Computed values

r²SCAN predicts that orthorhombic Au9 La3 Sn2 (space group Immm) has a bulk resistivity times mean free path along the axis where the product is largest of 30.1 ×10⁻¹⁶ Ω m².

r²SCAN predicts that tetragonal Pd1 Sn3 Sr1 (space group I4mm) has a bulk resistivity times mean free path along the axis where the product is largest of 24.4 ×10⁻¹⁶ Ω m².

r²SCAN predicts that Ni3Te4Se2 (space group C2/m) has a bulk resistivity times mean free path along the axis where the product is largest of 23.7 ×10⁻¹⁶ Ω m².

r²SCAN predicts that rhombohedral Na3 Pu3 S8 Sn1 (space group R-3m) has a bulk resistivity times mean free path along the axis where the product is largest of 980 ×10⁻¹⁶ Ω m² and a spin polarization of the current of 7 %.

r²SCAN predicts that MnCoZn (space group P3m1) has a bulk resistivity times mean free path along the axis where the product is largest of 13.0 ×10⁻¹⁶ Ω m² and a spin polarization of the current of 72 %.

r²SCAN gives Zr3RuN (space group Cmcm) a bulk resistivity times mean free path along the axis where the product is largest of 35.8 ×10⁻¹⁶ Ω m².

r²SCAN predicts that hexagonal Er1 Tc2 (space group P6_3/mmc) has a bulk resistivity times mean free path along the axis where the product is largest of 11.3 ×10⁻¹⁶ Ω m².

r²SCAN predicts that monoclinic Al1 Au3 Cu1 Ga1 (space group P2_1/m) has a bulk resistivity times mean free path along the axis where the product is largest of 17.0 ×10⁻¹⁶ Ω m².